We ran r2SCAN+rVV10 on the tetragonal ZnIn2SnP4(102) surface [I-42m] and found that its surface energy σ is 0.9 J/m².
When orthorhombic K2SnO3 [Pnma] is calculated with HSE06 hybrid DFT, the calculated bandgap energy is 3.9 eV.
When tetragonal CuAl2AsSe2 [I-4m2] is calculated with r2SCAN+rVV10, the formation enthalpy is -0.7 eV/atom.
When Ag2MgGeS4 [Pmn21] is calculated with HSE06 hybrid DFT, the calculated bandgap energy is 2.2 eV.
We ran PBEsol+DMFT at 600 K with U = 3.5 eV, paramagnetic on cubic perovskite CaNbO3 [Pm-3m] (u: 3.5, double counting: following, bands: pbesol, kelvin: 600) and found that its DMFT spectral gap in the paramagnetic state is 0.0 eV, its mass renormalisation factor within DMFT is 1.22, its DMFT Sommerfeld coefficient C_el/T per formula unit is 4.1 mJ/(mol K²), its largest long-lived local moment along one axis in paramagnetic DMFT is 0.16 μ_B and its largest instantaneous local magnetic moment along one axis from DMFT is 1.49 μ_B.
When LiTl [Pm-3m] is calculated with r2SCAN meta-GGA, the ρ_calc is 8.58 g/cm3, the formation energy with respect to competing phases is -27 meV/atom, the cohesive energy is 2.08 eV/atom and the electronic density of states at the Fermi level N(E_F) is 0.33 per eV per atom.
When KLiS [P4/nmm] is calculated with AFQMC on cohesion (against r2SCAN+rVV10), the ΔE_coh (AFQMC − DFT) is -0.04 eV/atom.
When monoclinic BaCrF7 [P21/c] is calculated with r2SCAN+U, the ρ_calc is 4.19 g/cm3, the formation energy with respect to competing phases is 16 meV/atom and the electronic density of states at the Fermi level N(E_F) is 0.47 per eV per atom.
When spinel ZnIn2O4 is calculated with r2SCAN meta-GGA, the ε_elec from r2SCAN is 4.22.
We ran r2SCAN meta-GGA on orthorhombic Y2P4O13 [C2221] and found that its formation enthalpy is -2.9 eV/atom.
When orthorhombic MnFeP2 [Pmc21] is calculated with r2SCAN meta-GGA, the ρ_calc is 6.06 g/cm3, the formation energy with respect to competing phases is 4 meV/atom, the cohesive energy is 4.17 eV/atom and the electronic density of states at the Fermi level N(E_F) is 0.32 per eV per atom.
We ran r2SCAN meta-GGA on orthorhombic BaCaGe [Pnma] and found that its average volume per atom is 33 Å^3/atom.
When RbBiS2 [R-3m] is calculated with r2SCAN+rVV10, the ρ_calc is 5.25 g/cm3, the formation energy with respect to competing phases is -54 meV/atom and the cohesive energy is 3.32 eV/atom.
When the chalcopyrite AuInTe2(100) surface is calculated with r2SCAN+rVV10 (remark: perhaps lowered by a distortion), the surface energy σ is 0.3 J/m².
We ran the RPA on a reaction (on r2SCAN's orbitals) on LaRuSi2 [P21/m] and found that its RPA energy of decomposition with release of solid lanthanum is 1.73 eV per La atom.
When Gd2Fe2Br [P63/mmc] is calculated with r2SCAN meta-GGA, the rigidity modulus is 31 GPa and the Young's modulus (Y) is 81 GPa.
When orthorhombic CaMoO3 is calculated with r2SCAN+U+rVV10, the rigidity modulus is 84 GPa and the Young's modulus (Y) is 218 GPa.
When the triclinic MnFe4Ga(1-22) surface [P-1] is calculated with r2SCAN meta-GGA, the surface energy σ is 2.0 J/m².
We ran r2SCAN meta-GGA on hexagonal K2NaSb [P63/mmc] and found that its average volume per atom is 37 Å^3/atom.
When the tetragonal Nb4CoSi(332) surface [P4/mcc] (spin-restricted) is calculated with r2SCAN meta-GGA, the surface energy σ is 2.6 J/m².
When the hexagonal HfRhGa(11-20) surface [P-62m] is calculated with r2SCAN meta-GGA, the surface energy σ is 2.0 J/m².
Experimentally, CdGa2O4 (cubic) has a formation enthalpy of -1355.6 kJ/mol (298 K). We ran r2SCAN meta-GGA on orthorhombic CdGa2O4 [Imma] and found that its formation enthalpy is -1.7 eV/atom.
We ran r2SCAN meta-GGA on monoclinic V5Te8 [C2/m] and found that its formation enthalpy is -0.6 eV/atom.
When tetragonal Sr4Ti3O10 [I4/mmm] is calculated with r2SCAN+U+rVV10, the net spin moment is 0.0 μB/atom.